DFT results

Within DD-RSH-CAM, a Sb_Se center in monoclinic arsenic triselenide (P2_1/c) (Wyckoff position 4e, coordinated by 2 As at 2.45 Å on average) (remark: a charge may not be stable; this method missed its lab check) is found to have an E(+3/+1) - E_VBM of 0.14 eV and an E_CBM - E(+3/+1) of 2.05 eV.